- SrZrO3 in Pnma: r2SCAN direction-averaged optical dielectric constant 4.246, mean long-wavelength refractive index 2.061
- BrCl5CsSiTl in Imm2, #44, using the CsTlGeCl5Br cell parameters: HSE06 avg. NN distance rNN 2.535 angstrom, mean distance d_avg of the 6 nearest atoms from the Si site 2.252 angstrom
- CrHf2N3 in Immm, #71, biaxially strained by +1.5% in the (001) plane, cell otherwise fixed: r2SCAN lowest zone-centre optic mode frequency (negative when imaginary) 126.4 1/cm
- ordered Ba0.25Sr0.75HN in Imm2, #44: PBEsol hole effective mass (harmonic mean over directions) 0.974 m_e, shear modulus (VRH average) 12.95 GPa, E_VRH 35.52 GPa, highest Gamma-point phonon wavenumber of the calculated cell 3188 1/cm, E_mix (ref. SrHN and BaHN, both Cmcm) 11.39 meV/atom, Poisson's ratio (Voigt–Reuss–Hill average) 0.371
- PbSi5C6 in Pmm2: LDA (remark: without LO-TO splitting) maximum zone-center phonon frequency (no LO-TO splitting) 891 1/cm
- LaNi2Sb2Sr in P-3m1, #164: SevenNet-l3i5 (machine-learned potential) shear modulus (VRH average) 28.05 GPa, E_VRH 73.94 GPa, second-order elastic constant C11 120.8 GPa, second-order elastic constant C12 72.35 GPa, second-order elastic constant C13 41.66 GPa, second-order elastic constant C33 82.25 GPa
- Nb2PtZr in P42/mmc, #131: vdW-DF average DOS within approximately ±0.2 eV of the Fermi level 0.772 states/eV per atom
- BaCoCu2O4 in P4/mmm, #123: CHGNet 0.3.0 (machine-learned potential) compression modulus 63 GPa
- CGe13 in I-4m2, #119, biaxially strained by +1% in the (001) plane: GFN1-xTB (tight binding) mean atomic volume 22.7 Å3/atom
- Se3SiZn in R-3, #148: r2SCAN ρ 4.919 g/cm^3, avg. NN distance rNN 2.394 angstrom, cell parameter a 6.322 angstrom, c-axis lattice parameter 19.33 angstrom, mean distance d_avg of the 3 nearest atoms from the Se site 2.443 angstrom
- ordered Ta0.5Nb0.5VAl in Imm2, #44: HSE06 average DOS within approximately ±0.4 eV of the Fermi level 0.573 states/eV per atom, highest Gamma-point phonon wavenumber of the calculated cell 532.1 1/cm, E_mix (ref. TaVAl and NbVAl, both Imma) 1.122 meV/atom
- ordered Ba0.5Sr0.5PbO2 in P4/mmm, #123: SevenNet-l3i5 (machine-learned potential) shear modulus (VRH average) 37.45 GPa, E_VRH 95.97 GPa, highest Gamma-point phonon wavenumber of the calculated cell 280.1 1/cm, Poisson's ratio (Voigt–Reuss–Hill average) 0.281, aggregate compressional wave velocity VP 4.012 km s⁻¹, aggregate shear-wave velocity VS 2.214 km s⁻¹